Simulation summary

compound  symmetry  system  method  remark  result
neutral Al atom interacting with a second neutral Al atom in vacuum  -  lowest electronic state found, relative to the separated-atom limit  scalar-relativistic ωB97M-V  not checked against measurements  E_int at R = 1.4 Å 12.90 eV; E_int at R = 1.5 Å 9.027 eV; E_int at R = 1.6 Å 6.049 eV; E_int at R = 1.8 Å 2.127 eV; E_int at R = 2 Å 0.069 eV; E_int at R = 2.2 Å -0.886 eV
C-doped polar orthorhombic HfO2 (Pca2₁) with C on 3.12% of cation sites  -  zero stress, single Hf31CO64 SQS cell, homogeneous polarization switching with polar and spacer layers interchanged  LDA  not checked against measurements  reaction energy of polarization switching, E_final − E_initial, without dopant rearrangement 67.9 meV per formula unit; P_s along c (ΔP/2) 50.9 μC cm⁻²
elementary step CCC* + * → C2* + C* on Mo(321)  -  -  harmonic transition-state theory on rev-vdW-DF2  this method missed its lab check on barriers  log10(k_f/s⁻¹) at 200 °C 8.6; log10(k_f/s⁻¹) at 300 °C 9.4; log10(k_f/s⁻¹) at 400 °C 10.0; log10 of the reverse reaction rate per site in s⁻¹ at unit coverages and 300 °C 5.1
bare TiN(100) surface  -  C atom (bonded to 3 H and N; one of 2 alike) of intact adsorbed 1,3-dimethylimidazol-2-ylidene, surface coverage 0.86 nm⁻²  PBEsol ΔSCF on r2SCAN+rVV10 geometries  its lab check passed, but had no case like this; the hole is probably overscreened in this small cell  Fermi-referenced C 1s XPS binding energy calibrated to a single measured peak 287.46 eV
beta-trisilicon tetranitride  -  Hf_Si, charge -1, spin 1/2, about Cs symmetry, nucleus: N with 2 Si at 1.65 to 1.68 Å and 1 Hf at 2.00 Å, 2.0 Å from the atom with the most spin, mean of 2 alike  r2SCAN on HSE06 geometries  in a test radical the isotropic part was over 25% off the all-electron value  a_iso(¹⁴N) 8.64 MHz; dipolar hyperfine coupling T of ¹⁴N (A∥ = A_iso + 2T) 1.24 MHz
ε-SnCu3  Pmmn  top-surface normal (011), J ∥ [100], single crystal, p = 0, b > a setting  r2SCAN + a Boltzmann size-effect model  not checked against measurements; its bulk resistivity comes from a calculation that missed its lab check  square-wire resistivity at 295 K and 5 nm linewidth 22.8 μΩ-cm; square-wire resistivity at 295 K and 10 nm linewidth 14.1 μΩ-cm; square-wire resistivity at 295 K and 20 nm linewidth 9.55 μΩ-cm
AlN(10-10) with adsorbed NH2 (one per top Al) and H (one per top N)  -  reaction N-AlMe(OiPr)* + NH3 → N-Al(NH2)(OiPr)* + CH4 (co-reactant's ligand exchange; following N-H* + AlMe2(OiPr) → N-AlMe(OiPr)* + CH4; the grafted Al is bonded to one N and one NH2 of the surface), periodic surface cell, 0.93 nm²  rev-vdW-DF2//r2SCAN+rVV10  r2SCAN+rVV10 missed its lab check on barriers; a lower path may exist  activation energy from the adsorbed state 2.12 eV; apparent activation energy (TS relative to the separated reactants) 1.74 eV; ΔE‡_rev (adsorbed products) 2.34 eV
clean Al(100) surface after uptake of 18.9 H atoms/nm²  -  removal of one surface atom as AlH3(g), 1.27 nm^2 surface supercell  RPBE//r2SCAN+rVV10  not checked against measurements; an upper bound  energy required for removal at the least strongly held site found, any ligands being taken from the surface 0.97 eV